Calculations on the (11-20) surface of NaLiBe2P2 (space group P-3m1) (3.6 Å film) with hybrid DFT (HSE06) yield a calculated band gap of 2.64 eV.